Simulation summary

amorphous InGaZnO4 of low density (4.75 g/cm³), Ga atom (bonded to 4 O; 2.53 Å from the defect) at interstitial H (charge -1; as a hydroxyl; nearest metals Ga at 2.4 Å, Ga at 2.5 Å, Zn at 2.5 Å, Zn at 3.2 Å and In at 3.4 Å) by DFT (r2SCAN) (remark: such values missed their lab check; a learned potential made the glass; metals trap two of the electrons, and in HSE06 such forms are almost never as stable as charge +1; includes a lasting rearrangement of the glass) → ⁷¹Ga C_Q 13.2 MHz, EFG tensor asymmetry 0.82